TlVOBr3Cl in P1
functional: rVV10
calculated band gap E_g: 0.3 eV

AgCN (silver cyanide) in No. 160
functional: r2SCAN+D3(BJ)-ATM
remark: doubtful: it relaxed to a cell whose proportions differ from the given one's by over 8%
calculated band gap E_g: 3.2 eV

Si₃Ge₂Sn in No. 119, at 1 GPa
functional: r2SCAN+rVV10
calculated band gap E_g: 0.3 eV

BaCdH₂O₂F₂ in No. 6
functional: HSE06 hybrid DFT
calculated band gap E_g: 4.9 eV

ZrIr2Ga in P4/mmm
functional: HSE06 hybrid DFT
calculated band gap E_g: 0.0 eV

MgPb₅SSe₅ in No. 10, (001) biaxial strain, ε = +3%
functional: GLLB-SC
calculated band gap E_g: 1.0 eV

NaTlS in No. 156
functional: N12-SX
calculated band gap E_g: 2.3 eV

KRhSe2 in R3m, -1.5% biaxial strain in the (0001) plane
functional: HSE06 hybrid DFT
calculated band gap E_g: 1.8 eV

TiSi3C4 in R3m, at 4 GPa
functional: r2SCAN meta-GGA
calculated band gap E_g: 1.4 eV

IrAl3 in P-3m1
functional: revTPSS
calculated band gap E_g: 0.0 eV

Nb₂Sn in No. 65
functional: r2SCAN meta-GGA
calculated band gap E_g: 0.0 eV

PdAu₂Sn₄ in No. 166, [0001] axis strained by +3%, remaining dimensions unchanged
functional: r2SCAN meta-GGA
calculated band gap E_g: 0.0 eV

AlGeSe in No. 166, cell parameters taken from AlGeTe
functional: HLE16
calculated band gap E_g: 0.8 eV

Sc₅AuS₈ in No. 216
functional: B1WC
calculated band gap E_g: 1.9 eV

Ca6AlPbO2 in Fm-3m
functional: DFT (PBEsol)
calculated band gap E_g: 0.0 eV

Ge3Ga3Sb3SeS2 in P31m
functional: HISS
calculated band gap E_g: 1.1 eV